C15 YIr2 (Fd-3m) / r²SCAN / energy change ΔE on loss of yttrium as a solid: 2.62 eV per Y atom
Y3IrGe3 (C2/m) / r²SCAN (remark: the crystal is unstable) / energy change ΔE on loss of yttrium as a solid: 1.50 eV per Y atom